DFT results

crystal	case	theory	remark	segregation energy from a substitutional site in bulk NiAl (negative if bound) [eV]
P_Ni at the Σ3 (112)[1$\bar{1}$0] STGB in CsCl-type NiAl	solute replacing Ni at 0.6 Å from the GB plane, coverage of 1 atom per 0.80 nm²	r2SCAN meta-GGA	not checked against measurements	-0.80